DFT results

compound	symmetry	system	method	minimum optical phonon frequency ω_min at the Γ point (imaginary modes negative) [cm⁻¹]
tetragonal VTaSi2P2	P4mm	-	PET-OMat-S (machine-learned potential)	149.6
tetragonal NbAlO4	I41md	+0.75% shear strain between [001] and [100]	hybrid DFT (HSE06)	81.55
orthorhombic AlAg2Ca2	Immm	-	SevenNet-0 (machine-learned potential)	68.68
rhombohedral Al4GaN2As3	R3m	+1.5% biaxial strain in the (0001) plane	PET-MAD-S 1.6 (machine-learned potential)	55.14